| crystal | symmetry | functional | remark | result |
|---|---|---|---|---|
| TlCdCl3 | Pnma | HSE06+D3 | - | magnetic moment per atom 0.00 μB per atom |
| Na7Sr8Mn8SnH48 (1-10) | Cm | DFT (r2SCAN) | may be polar | specific surface energy 0.38 J m-2 |